Calculated properties

r2SCAN run on Fe2PdSi2 (space group I4/mmm), no spin finished: bulk modulus B = 182 GPa